Computed values

| formula | symmetry | case | functional | net spin on the atom (in its Voronoi cell) [electrons] | net s spin on the atom (in its PAW sphere) [electrons] | net p spin on the atom (in its PAW sphere) [electrons] | net d spin on the atom (in its PAW sphere) [electrons] |
|---|---|---|---|---|---|---|---|
| monoclinic HfO2 | P21/c | F on O's site next to Y on Hf's site, charge +1, spin 1/2, on the O site with 3 Hf at a mean 2.08 Å, about C1 symmetry, nucleus: Hf with 7 O at 2.06 to 2.18 Å, 2.13 Å from the atom with the most spin | HSE06 hybrid DFT | -0.019 | -0.001 | -0.001 | -0.019 |